Calculated properties

According to r²SCAN, a neutral Sb interstitial in Ga6P3As2Sb (Pmm2) (24-atom cell, from the pure elements) has a ΔE_f of 4.14 eV.
At the MACE-MPA-0 (machine-learned potential) level, Al-site Sn (site 1 of 6) in Al6Cu3Rh (No. 156) (1/18 substitution) shows a substitution energy of 0.85 eV.
According to HISS, CrSrBaO4(010) surface (No. 11) (8.7 Å thick film) (remark: doubtful: it includes the strain energy of another functional's geometry) has an E_surf of 0.54 J/m².
According to BLYP, BaCaIr2N2 (P-4m2) has a density of electronic states g(E) within roughly 0.4 eV on either side of the Fermi level of 0.357 states/eV per atom.
According to LDA, Fe2Zr4As3 (No. 38) (remark: doubtful: it includes the strain energy of another functional's geometry) has an E_f of -0.81 eV/atom.
At the N12 level, Ca-site Y in CuCaF5 (No. 15) (1/4 substitution) (remark: not the ground state; doubtful: the moment doesn't fit the electron count, so bands are partly filled on this k-mesh) shows a calculated largest spacing between adjacent energy levels near the Fermi level of 5.560 eV and a calculated ε(lowest unoccupied) − ε(highest occupied) of 0.000 eV.
At the GGA-PBEsol level, Mn substituting for Ni in Ni2Zn3Ge (Fd-3m) (1 in 8) shows a density of electronic states g(E) within roughly 0.4 eV on either side of the Fermi level of 0.370 states/eV per atom, an electron spin polarization in an energy window around E_F of -1.77 %, a cell spin magnetic moment of 2.447 μ_B and a largest atomic spin magnetic moment of 1.963 μ_B.
At the TM level, GaZn3ScO6 (No. 160) shows a calculated largest spacing between adjacent energy levels near the Fermi level of 1.572 eV and a calculated ε(lowest unoccupied) − ε(highest occupied) of 1.572 eV.
According to r²SCAN, the (0001) surface of La2O3 (R-3c) (10.3 Å film) has an E_surf of 1.06 J/m².
According to GGA-PBEsol, a (010) film of MgSiPAs (~8 Å thick ({110} of the parent tetragonal lattice), outermost As replaced by Sb) has an avg. NN distance r_NN of 2.361 angstrom, a thickness t measured between outermost atomic centres of 7.619 angstrom and a first-neighbor distance from a substitutional site to the film's host atoms of 2.452 angstrom.
At the HSE12s level, Ti-site W in Cu3Ti4O12 (No. 204) (1/8 substitution) shows a density of electronic states g(E) within roughly 0.4 eV on either side of the Fermi level of 0.312 states/eV per atom.
At the PBEsol+DMFT level, Ni-site Cu in Ni3Mg2As (No. 166) (1/12 substitution) shows a largest lasting magnetic moment of any d shell in the paramagnetic regime of 0.059 μ_B and a largest instantaneous d-shell magnetic moment of 0.938 μ_B.